Computed values

formula & case & theory & result \\
\hline
gaseous BH2Br & - & ωB97X-D3(BJ) & μ$_{tot}$ 0.66 D \\
gaseous Sb(NMe2)2 & - & PBE0-D3(BJ) & molecular dipole 0.35 D; E(HOMO) -4.67 eV; calculated H-L gap 2.66 eV; vibrational zero-point energy 427.1 kJ/mol; standard absolute molar entropy, 298 K 435 J/(mol K); strongest IR band position (harmonic) 2965 1/cm \\
gaseous Ti(C5Me5)Br3 & - & PBE0-D3(BJ) & molecular dipole 5.93 D; E(HOMO) -7.07 eV; calculated H-L gap 4.49 eV; vibrational zero-point energy 595.2 kJ/mol; standard absolute molar entropy, 298 K 601 J/(mol K); strongest IR band position (harmonic) 353 1/cm \\
two-atom system of uncharged B and Fe in free space & positive sign corresponds to δ+ on Fe, lowest electronic state obtained & scalar-relativistic r2SCAN & electric dipole moment μ(r = 1.4 Å) 1.62 D; electric dipole moment μ(r = 1.5 Å) 1.93 D \\